According to MS2, Sn2Ge2TeSSe2 (space group Pm) (superlattice with 3/3 periodicity) (remark: doubtful: it includes the strain energy of another functional's geometry) has an E_f of -0.3 eV atom⁻¹. According to GGA-PBEsol, BaSrMo2O6 (space group P4/mmm) has an E_f of -2.5 eV atom⁻¹. According to optB88-vdW, Ni7Sn4 (space group P-6m2) (remark: doubtful: it includes the strain energy of another functional's geometry) has an E_f of -0.2 eV atom⁻¹. According to MACE-MPA-0+D3(BJ) (machine-learned potential), SnSiO4 (space group Pmn21) has an E_f of -2.3 eV atom⁻¹. At the SevenNet-0 (machine-learned potential) level, MgZnCd2O4 (space group Pmma) (2 + 2 superlattice) shows an E_f of -1.4 eV atom⁻¹. According to GGA-PBEsol, Mg2ZnCdTe4 (space group P-4m2) (superlattice with 3/3 periodicity) has an E_f of -0.6 eV atom⁻¹. According to DFT-LDA, RbAgY2F8 (space group P21/m) (2 + 2 superlattice) has an E_f of -3.7 eV atom⁻¹. At the r²SCAN level, Cd3HgSeSTe2 (space group P3m1) (2 + 2 superlattice) (remark: doubtful: it includes the strain energy of another functional's geometry) shows an E_f of -0.5 eV atom⁻¹. At the GGA-PBEsol level, CdHgSe2 (space group P3m1) shows an E_f of -0.4 eV atom⁻¹. According to PET-MAD-S 1.6 (machine-learned potential), ordered Ba0.5Sr0.5Cl2 (space group Pmmn) (superlattice with 2/2 periodicity) has an E_f of -2.9 eV atom⁻¹. At the DFT-LDA level, Nb3Ir (space group Pm-3n) shows an E_f of -0.4 eV atom⁻¹. According to r²SCAN, CsTaSe3 (space group P63mc) has an E_f of -1.2 eV atom⁻¹.